| compound | symmetry | functional | result |
|---|---|---|---|
| Nb₃O₈ | Pmma | r2SCAN meta-GGA | Nb 4d partial density of states at the Fermi level per eV per Nb atom 0.005; O 2p partial density of states at the Fermi level per eV per O atom 0.29 |
| PtFeZr₄ | I422 | r2SCAN meta-GGA | Zr 4d partial density of states at the Fermi level per eV per Zr atom 1.04; Fe 3d partial density of states at the Fermi level per eV per Fe atom 0.71; Pt 5d partial density of states at the Fermi level per eV per Pt atom 0.15 |
| FrLuCuS3 | Cmcm | r2SCAN+rVV10 | Lu 5d partial density of states at the Fermi level per eV per Lu atom 0.065; Lu 4f partial density of states at the Fermi level per eV per Lu atom 0.017; Cu 3d partial density of states at the Fermi level per eV per Cu atom 0.98; S 3p partial density of states at the Fermi level per eV per S atom 0.64 |
| PtTiP | P6̄2m | r2SCAN meta-GGA | Ti 3d partial density of states at the Fermi level per eV per Ti atom 1.48; Pt 5d partial density of states at the Fermi level per eV per Pt atom 0.19; P 3p partial density of states at the Fermi level per eV per P atom 0.074 |
| Al₆Ir₅Co | Cmmm | r2SCAN meta-GGA | Co 3d partial density of states at the Fermi level per eV per Co atom 0.29; Ir 5d partial density of states at the Fermi level per eV per Ir atom 0.18; Al 3p partial density of states at the Fermi level per eV per Al atom 0.087 |
| Cr₄AlS₈ | F4̄3m | r2SCAN meta-GGA | Al 3p partial density of states at the Fermi level per eV per Al atom 0.006; Cr 3d partial density of states at the Fermi level per eV per Cr atom 0.88; S 3p partial density of states at the Fermi level per eV per S atom 0.65 |
| AlAgCu | C2/m | r2SCAN meta-GGA | Cu 3d partial density of states at the Fermi level per eV per Cu atom 0.073; Ag 4d partial density of states at the Fermi level per eV per Ag atom 0.044; Al 3p partial density of states at the Fermi level per eV per Al atom 0.31 |
| Rb₂KC₂O₆ | C2/m | r2SCAN meta-GGA | C 2p partial density of states at the Fermi level per eV per C atom 0.00; O 2p partial density of states at the Fermi level per eV per O atom 1.43 |
| InNb₄C₃ | P6₃/mmc | r2SCAN meta-GGA | Nb 4d partial density of states at the Fermi level per eV per Nb atom 0.46; In 5s partial density of states at the Fermi level per eV per In atom 0.027; In 5p partial density of states at the Fermi level per eV per In atom 0.12; C 2p partial density of states at the Fermi level per eV per C atom 0.064 |
| CuPtLa₂ | P2₁/m | r2SCAN meta-GGA | La 5d partial density of states at the Fermi level per eV per La atom 1.25; La 4f partial density of states at the Fermi level per eV per La atom 0.12; Pt 5d partial density of states at the Fermi level per eV per Pt atom 0.15; Cu 3d partial density of states at the Fermi level per eV per Cu atom 0.073 |
| AlAu₆Sr₂ | Fm3̄m | r2SCAN meta-GGA | Sr 4d partial density of states at the Fermi level per eV per Sr atom 0.35; Au 5d partial density of states at the Fermi level per eV per Au atom 0.048; Al 3p partial density of states at the Fermi level per eV per Al atom 0.27 |
| GaBa₃O | Pm3̄m | r2SCAN+rVV10 | Ba 5d partial density of states at the Fermi level per eV per Ba atom 0.57; Ga 4s partial density of states at the Fermi level per eV per Ga atom 0.019; Ga 4p partial density of states at the Fermi level per eV per Ga atom 1.52; O 2p partial density of states at the Fermi level per eV per O atom 0.007 |